LAK on r2SCAN geometries run on amorphous In-Ga-Zn oxide (In:Ga:Zn = 1:1:2), O atom (bonded to 1 In, 1 Ga and 3 Zn; to 1 Ga and 3 Zn without the defect; 3.08 Å from the defect) at an O vacancy (charge +2; the missing O was bonded to 2 Ga and 1 Zn; nearest metals Ga at 1.7 Å, Zn at 1.9 Å, Ga at 1.9 Å, Zn at 3.3 Å and In at 3.3 Å) (remark: such values missed their lab check; a learned potential made the glass; the structure isn't a minimum in HSE06; includes a lasting rearrangement of the glass) finished: NQCC C_Q for ¹⁷O = 1.69 MHz
PBEsol run on clean 2×1-reconstructed Si(001) surface, band of the symmetric Si-H stretch of SiH3 bonded to Ge (one mode per cell) at the reacting site after the step SiH4(g) → SiH3* + H* (at neighbouring atoms of two dimers in one row (bare Ge and bare Ge)), slab model with a cell area of 2.4 nm² (remark: the product may have lower forms) finished: d_avg of the bonds involved in the stretching mode = 1.498 Å
ωB97M-V/SMD//B3LYP-D4 run on fifth intermediate in the aqueous cleavage of the Si-N bond of Si(NH2)3-NHSiH3 (a cluster model of silicon nitride) by two HF, 3 further explicit waters, etchant at 1 mol/L, its parts already together, associative path; at this point: adduct finished: bond order (Wiberg) of the Si–N linkage to the departing fragment = 0.43, intrinsic atomic orbital partial charge on the central silicon atom = 1.80 e, IAO partial charge of the leaving nitrogen atom = -0.92 e
r2SCAN ΔSCF run on a-InGaZnO₄ (low density, 5.53 g/cc), In atom (neighbours O at 2.01, 2.01, 2.03, 2.23 and 2.27 Å; nearest metal In at 3.08 Å), defect-free quenched configuration #5 (remark: not checked against measurements; a learned potential made the glass) finished: In 3d core-level shift (CLS) from the mean In binding energy in the pristine film = -0.13 eV
r2SCAN + T-matrix and Boltzmann transport run on 4H-carborundum, Pt on the C site, 4H polytype, C(k) site, charge state 0, orientation-averaged (remark: this method missed its lab check; rough, as it's largely extrapolated to long waves) finished: phonon thermal conductivity at room temperature and a defect density of 1 × 10²¹ cm⁻³ = 30.7 W/(m·K)
ωB97M-V//r2SCAN+rVV10 run on tBuCOOH adsorbed on amorphous SiO2 with 4.1 F per nm², coverage 0.69 per nm², intact (remark: not checked against measurements; one small patch, and a learned potential made the glass; the surface is metastable, as it has a lower form) finished: energy of adsorption, negative when adsorption is favorable = -0.72 eV
scalar-relativistic ωB97M-V run on isolated neutral K–Ge diatomic system, lowest-energy electronic solution found, vs. two non-interacting atoms (remark: not checked against measurements) finished: pair potential V(r) at r = 0.5 Å = 1157.0 eV, pair potential V(r) at r = 0.6 Å = 626.7 eV, pair potential V(r) at r = 0.7 Å = 371.1 eV, pair potential V(r) at r = 0.8 Å = 236.7 eV, pair potential V(r) at r = 0.9 Å = 157.2 eV, pair potential V(r) at r = 1 Å = 105.6 eV
transition-state theory on rev-vdW-DF2//r2SCAN+rVV10 run on bare Cu(111), reaction Et2S → C4H9S* + H* (by C-H scission; Et2S = diethyl sulfide), 0.88 nm² cell, gas at 10 Pa (remark: this method missed its lab check on sticking probabilities; assumes that the H is carried off) finished: common logarithm of the net per-site reaction rate in s⁻¹ at 150 °C, competition from other reactions ignored = -4.1, common logarithm of the net per-site reaction rate in s⁻¹ at 250 °C, competition from other reactions ignored = -3.3, common logarithm of the net per-site reaction rate in s⁻¹ at 350 °C, competition from other reactions ignored = -2.7, common logarithm of the net per-site reaction rate in s⁻¹ at 450 °C, competition from other reactions ignored = -2.2
RPBE on r2SCAN+rVV10 geometries run on short-circuited Co(0001)/wurtzite AlN(0001)/Co(0001) capacitor, 8 cation planes thick, hcp Co strained to fit the film, abrupt single-domain model (remark: the same calculation in HSE06 missed its lab check; an electrode reconstructed) finished: electron Schottky barrier height with polarization pointing away from the interface = 2.49 eV, electron barrier Φ_e at the interface with positive bound polarization charge = 2.61 eV, depth of the valence-band maximum below the electrode Fermi level (P away from the interface) = 1.85 eV, E_F − E_V at the interface that the polarisation points towards = 1.73 eV
PBEsol on r2SCAN geometries run on MgO (magnesium monoxide) (No. 225), magnesium recoil atom, 184-atom simulation box at 0 K, one trajectory at recoil energy 61.6 eV, 6 bonded O neighbours, knock-on along [0.39 -0.47 -1] at 32° to the direction towards one of them, O atom 1.8 Å forward along the recoil axis and 1.1 Å off it (remark: not checked against measurements) finished: trajectory maximum of E_pot − E_pot(perfect crystal) = 42.46 eV
rev-vdW-DF2 run on In in place of one Rh atom 5.2 Å below the Rh(110) surface (remark: this method missed its lab check on pure metals) finished: reaction energy of In-for-Rh substitution by InH₃ gas, with 3/2 H₂(g) and solid Rh as by-products = -2.27 eV
DD-PBE0 run on O_i defect in amorphous In-Ga oxide, cation ratio In:Ga = 3:1, site hosting a peroxo group at defect charge 0, one O neighboring Ga at 2.04 Å and In at 2.14 Å, its partner three In at 2.16, 2.32 and 2.40 Å, Fermi level at the bottom of the conduction band, with respect to 1/2 O₂ (remark: a learned potential made the glass; not checked against measurements, and a related check on crystals missed; one site in one model) finished: formation energy at charge 0 = 0.95 eV, formation energy at charge -2 = -0.62 eV
PBEsol ΔSCF on r2SCAN+rVV10 geometries run on TiN(100) (clean surface), surface Ti atom (bonded to 5 N, and to N of the adsorbate; 0.1 Å above the adsorbate-free surface's top heavy atom) beside the adsorbed product of the step HfCp(NMe2)3 → Hf(C5H5)(NMe2)2* + NMe2*, coverage 0.86 × 10¹⁴ cm⁻² (remark: its lab check passed, but had no case like this; the program warned about the relaxation's electronic state; its calibration, in a metal, may not carry over; the product may have lower forms) finished: Ti 2p3/2 core-level binding energy relative to E_F (calibrated against one experimental peak) = 455.14 eV
LAK on r2SCAN geometries run on amorphous 1:1:4 indium-gallium-zinc oxide, O atom (bonded to 1 In and 2 Zn; to 1 In and 3 Zn without the defect; 3.71 Å from the defect) at interstitial H (charge -1; as a hydroxyl; nearest metals Ga at 2.5 Å, In at 2.5 Å, In at 2.6 Å, In at 2.7 Å and Zn at 2.8 Å) (remark: such values missed their lab check; a learned potential made the glass; it may ionize in a larger cell; metals trap two of the electrons, and in HSE06 such forms are almost never as stable as charge +1; includes a lasting rearrangement of the glass) finished: NQCC C_Q for ¹⁷O = 2.83 MHz
r2SCAN+rVV10 run on interstitial Sn inside the layer in free-standing monolayer 1T-SnS2 finished: most stable charge state for E_F at midgap = 1 e
r2SCAN+rVV10 run on ZnEt2 adsorbed on fluorinated monoclinic ZrO2(-111), with 18.0 F per nm², coverage 0.75 per nm², intact (remark: the surface is metastable, as it has a lower form; a bond of the surface opens) finished: E_def(surface) = 0.30 eV, adsorbate strain energy (distortion/interaction analysis) = 0.07 eV, interaction energy between the deformed adsorbate and the deformed surface = -1.02 eV, nonlocal correlation contribution to the adsorption energy (dispersion) = -0.44 eV
a collision-limit estimate on r2SCAN-D4//PBE0-D3(BJ) run on gas-phase reaction [ZnCl(OiPr)]2 → 2 ZnCl(OiPr) (remark: not checked against measurements) finished: upper bound on log10(k∞/s⁻¹) at 200 °C = -1.6, upper bound on log10(k∞/s⁻¹) at 300 °C = 2.1, upper bound on log10(k∞/s⁻¹) at 400 °C = 4.6
rev-vdW-DF2 run on Al(CH₃CH(CH₂)CH₃)3Br* + TiBr₃* → Al(CH₃CH(CH₂)CH₃)2Br* + Ti(CH₃CH(CH₂)CH₃)Br₃* on the Al-terminated Al₃Ti(110) surface finished: TS Al···C distance (bond cleavage) = 3.15 Å, forming C-Ti bond distance at the TS = 3.44 Å, magnitude of the TS imaginary frequency with the slab atoms held fixed = 25 cm-1, q_Bader(ads) at the TS = -1.78 e, ZPE correction to the forward barrier = 0.03 eV
harmonic transition-state theory on optB88-vdW//rev-vdW-DF2 run on surface reaction NH₃(ads) → NH₂(ads) + H(ads) on Cp-covered Ru(0001) (1.9 Cp nm⁻²), periodic surface cell of 1.59 square nanometres (remark: the same calculation in rev-vdW-DF2 missed its lab check on clean surfaces' barriers) finished: log10 of the rate constant of the forward reaction in s⁻¹ at 200 °C = 3.5, log10 of the rate constant of the forward reaction in s⁻¹ at 300 °C = 5.2, log10 of the rate constant of the forward reaction in s⁻¹ at 400 °C = 6.4, log10(k_rev/s⁻¹) at 300 °C, per site at unit coverages = 1.6
transition-state theory on r2SCAN+rVV10 run on amorphous Si₃N₄ with surface densities of 4.3 NH₂ and 4.3 NH per nm², reaction N-H* + MoO2Cl2 → N-MoO2Cl* + HCl at a full inhibitor layer of hexafluoroacetylacetone (enol) (bound by Hhfac + NH2* → C5HO2F6* + NH3; 1.7 per nm²), less one molecule per cell,, 1.16 nm² surface unit cell, gas-phase pressure of 10 Pa (remark: not checked against measurements; from a constrained structure, not a true saddle; its edge-sharing tetrahedra may be unusually reactive; one patch of a glass that a learned potential made; the slab has a lower form; with estimated vibrations) finished: Arrhenius activation energy of the surface reaction starting from the adsorbed state at 400 °C = 1.13 eV, log10 A (s⁻¹), reaction from the adsorbed state, 400 °C = 13.2, log10 k_fwd (k_fwd in s⁻¹, adsorbed reactant) at 400 °C = 4.7, log10 of the reaction probability per surface collision at 400 °C = -4.6
transition-state theory on r2SCAN+rVV10 run on clean, unfunctionalized surface of amorphous Al₂O₃, reaction Hf(NEtMe)4 → Hf(NEtMe)3* + NEtMe* (Hf(NEtMe)4 = tetrakis(ethylmethylamido)hafnium), 1.11 nm² surface unit cell, gas-phase pressure of 10 Pa (remark: this method missed its lab check on sticking probabilities; an unconfirmed saddle; crowded by its periodic images; includes a rearrangement of the surface; one patch of a glass that a learned potential made; with estimated vibrations) finished: Arrhenius activation energy of the surface reaction starting from the adsorbed state at 250 °C = 1.27 eV, log10 A (s⁻¹), reaction from the adsorbed state, 250 °C = 14.4, log10 k_fwd (k_fwd in s⁻¹, adsorbed reactant) at 250 °C = 2.1, base-10 logarithm of the per-site forward rate in s⁻¹ at 250 °C, assuming no reverse reaction = 2.1
r2SCAN+rVV10 run on CO₂ on Si₀.₅Ge₀.₅(100)-(2×1):H, one H on every dimer atom, undissociated, 0.82 molecules/nm² (remark: one random arrangement of the alloy) finished: Q_Bader(adsorbate), net = -0.03 e, change in vacuum level on adsorption = 0.03 eV
HSE06 on r2SCAN geometries run on amorphous Ga₂O₃ (a-Ga₂O₃), O atom (bonded to 3 Ga; 2.84 Å from the defect) at interstitial H (charge -1; as H on metal; nearest metals Ga at 1.6 Å, Ga at 2.1 Å, Ga at 2.8 Å, Ga at 2.8 Å and Ga at 3.5 Å) (remark: such values missed their lab check; a learned potential made the glass; usually not the lowest form at this charge) finished: NQCC C_Q for ¹⁷O = 5.24 MHz
rev-vdW-DF2 run on solid Zr(C8H13O3)4 (C8H13O3 has SMILES CC([O-])=CC(=O)OC(C)(C)C), I41/a molecular crystal with 2 formula units in the primitive unit cell (remark: this method missed its lab check on differences between like compounds) finished: ΔZPVE (solid → vapor) = -5.4 kJ mol⁻¹